| compound | space group | case | functional | remark | result | measured |
|---|---|---|---|---|---|---|
| NbW3S4Se4 | P3m1 | - | LDA | doubtful: it includes the strain energy of another functional's geometry | formation energy -0.84 eV per atom | - |
| HfTiNbN3 | I4mm | +1% uniaxial strain along [110], other dimensions held | SevenNet-l3i5 (machine-learned potential) | - | energy relative to the unstrained cell 1.661 meV/atom; uniaxial stress, positive in tension 4.790 GPa | - |
| Zr$_{4}$VCr$_{2}$N$_{7}$ | C2/m | - | PW91 | doubtful: it includes the strain energy of another functional's geometry | formation energy -1.50 eV per atom | - |
| LiBGeO$_{4}$ | I-4 | +2.4% (001) biaxial strain, out-of-plane dimension fixed | PBEsol | - | energy relative to the unstrained cell 6.898 meV/atom; mean in-plane stress, positive in tension 4.366 GPa | - |
| Pt | - | - | PBEsol | - | density of states within about 0.2 eV of the Fermi level 1.798 states/eV per atom; mean Fermi velocity 4.246 10⁵ m/s; shear modulus (Hill average) 65.55 GPa; Young's modulus (Hill average) 182.6 GPa; elastic constant C11 350.9 GPa; elastic constant C12 251.2 GPa | shear modulus 61 GPa (fcc, commercial purity), Young's modulus 165 GPa (fcc, 298 K, annealed), C11 346.7 GPa (fcc, 298 K), C12 250.7 GPa (fcc, 298 K) |
| CoFe | Cmmm | at 6 GPa | PBEsol | - | density of states within about 0.2 eV of the Fermi level 0.939 states/eV per atom; mean Fermi velocity 3.541 10⁵ m/s; spin polarisation near the Fermi level -58.94 %; largest spin moment on one atom 2.473 μB | Fe0.5Co0.5 (alloy) at ambient pressure: ordered moment 2.9 μB (for Fe, neutron diffraction) |
| MgIn3 | P4/mmm | started as Cmmm | PBE+D3(BJ) | - | volume 24.2 Å³ per atom | - |
| Hf$_{2}$Ti$_{2}$CN$_{3}$ | Pmm2 | (010) biaxial strain, ε = +3% | PBE | - | density of states within about 0.2 eV of the Fermi level 0.365 states/eV per atom; energy relative to the unstrained cell 30.94 meV/atom; mean in-plane stress, positive in tension 14.29 GPa | - |